Simulation summary

| Crystal | Symmetry | Functional | Atomic volume [Å³ per atom] |
|---|---|---|---|
| In3Ga2BAs6 | P3m1 | SG4 | 23.8 |
| BaCaHf<sub>2</sub>O<sub>6</sub> | No. 38 | SevenNet-l3i5 (machine-learned potential) | 14.4 |